Crystal  Space group  Case  Theory  Remark  Height of the highest saddle point above the substitutional configuration of the diffusing atom [eV]
Ta  Im-3m  Zn migration by the interstitial mechanism  PBEsol on r²SCAN geometries  the same calculation in r2SCAN missed its lab check  3.86